When Cs2 F5 H1 Mn1 (space group I4mm, #107) is calculated with r2SCAN (remark: doubtful: it includes the strain energy of another functional's geometry), the mixing energy relative to Cs2MnF6 and Cs2MnH6 in the Fm-3m structure is -22.03 meV/atom.